Simulation summary

CdZn₅Se₃Te₃ in P3m1 by DFT-r2SCAN -> computed bandgap energy 0.54 eV
Mg₄ZrSnO₈ in P2/m by DFT-r2SCAN (remark: doubtful) -> m_h* (harmonic average over directions) 2.546 m_0
ZnAsP in Cm by DFT-PBEsol -> computed bandgap energy 0.00 eV
Ta4C2PS in P-6m2, on the lattice of V4C2PS by DFT-HSE06 -> computed bandgap energy 0.00 eV
Nb2Ru3Co in R-3m by DFT-PBEsol -> lowest optical-branch frequency at the BZ center (negative for an imaginary mode) -126.0 cm⁻¹
Zn₂SnO₄ in Imma by N12 -> volume 11.6 Å³/atom
HfZrPtSe₆ in P3m1, +2.25% shear strain between [11-20] and [1-100] by rVV10 -> lowest optical-branch frequency at the BZ center (negative for an imaginary mode) 19.91 cm⁻¹
Hf₂CrN₃ in Immm, -0.75% biaxial strain in the (001) plane by r2SCAN+rVV10 -> near-Fermi-level density of states (DOS, window half-width ≈ 0.2 eV) 0.242 states/eV per atom, electron spin polarization in an energy window around E_F -10.05 %, maximum site-projected spin moment 2.660 μ_B
MnNi₂Al₃ in P4/mmm by DFT (LDA) -> net magnetization 0.32 μB/atom
RuSi₂Al₆ in P6̄2m by HSEsol -> volume 15.6 Å³/atom
B₂NP in P4̄m2 by GFN1-xTB (tight binding) -> computed bandgap energy 2.77 eV
TiW₂CN₂ in Amm2 by DFT-r2SCAN -> near-Fermi-level density of states (DOS, window half-width ≈ 0.2 eV) 0.051 states/eV per atom
CoNiCuAl₃ in P3m1, -0.8% biaxial strain in the (11-20) plane by EAM (force field) -> strain energy 0.978 meV atom⁻¹, average in-plane normal stress (+ tensile, − compressive) -1.517 GPa
SrCa₂As₂ in P3̄m1 by PET-OMAD-S (machine-learned potential) -> C44 31.37 GPa, VRH Poisson's ratio 0.265, longitudinal wave velocity of the polycrystalline aggregate 4.309 km/s, transverse wave speed c_T in a polycrystalline solid 2.437 km/s, elastic-constant Debye temperature T_D 260.8 K
HfTiInAl in P4mm by PET-OMat-S (machine-learned potential) (remark: without LO-TO splitting) -> top zone-centre optical mode 305 cm⁻¹
Mn₃GaN in Pm3̄m by DFT-r2SCAN -> lowest optical-branch frequency at the BZ center (negative for an imaginary mode) 147.8 cm⁻¹
CsScS2 in P63/mmc, at 3 GPa by DFT-HSE06 -> computed E_g^dir 3.542 eV
BaSrWAlO₆ in F4̄3m by PET-MAD-S 1.6 (machine-learned potential) -> bulk modulus 180 GPa
Ti₂NbZn in Cmmm by AM05 -> near-Fermi-level density of states (DOS, window half-width ≈ 0.4 eV) 1.196 states/eV per atom
AgAlS₂ in P3m1, -1% biaxial strain in the (10-10) plane by DFT-PBEsol -> strain energy 2.080 meV atom⁻¹, average in-plane normal stress (+ tensile, − compressive) -1.812 GPa
K₂Cd₂SPo₂ in C2/m by DFT-PBEsol (remark: doubtful) -> ε(0) 13.8
Cs2AlH5 in P4/mmm by DFT-PBEsol -> G_H 15.74 GPa, Hill-averaged Young's modulus 37.36 GPa, C11 42.85 GPa, C12 -0.45 GPa, C13 11.33 GPa
Pb₃SnSe₃Te in R3m by r2SCAN+rVV10 -> computed bandgap energy 0.40 eV
Bi₂O₂S in P3̄m1 by LAK -> volume 19.2 Å³/atom
CoSi2 in I4/mcm by DFT (LDA) (remark: without LO-TO splitting) -> top zone-centre optical mode 440 cm⁻¹
Nb₂MoAu₂ in I4/mmm by DFT-PBEsol -> ΔH_f -0.18 eV per atom
Sr₂Mg₅Ga₃ in Amm2 by optB86b-vdW (remark: doubtful: it includes the strain energy of another functional's geometry) -> mixing energy relative to SrGa₄ and SrMg₄ in the I4/mmm structure -103.4 meV atom⁻¹
RbSrCaO₆I in R3 by PET-OMat-S (machine-learned potential) -> volume 16.8 Å³/atom
NbSe₂Br₂ in C2/m, on the lattice of NbSe2I2 by HSE06+D3 -> computed E_g^dir 2.027 eV
Hf3Rh6Zn2Ga in Immm, at 15 GPa by AM05 -> near-Fermi-level density of states (DOS, window half-width ≈ 0.4 eV) 0.419 states/eV per atom
SrPdTe in P-6m2 by PET-MAD-S 1.6 (machine-learned potential) -> ΔH_f -1.32 eV per atom
beta-ZrSi, +2.4% uniaxial strain along [010] by r2SCAN+SOC -> near-Fermi-level density of states (DOS, window half-width ≈ 0.2 eV) 0.274 states/eV per atom, mean carrier speed at the Fermi energy 5.277 10⁵ m/s, strain energy 9.251 meV atom⁻¹, uniaxial stress (+ tensile, − compressive) 6.853 GPa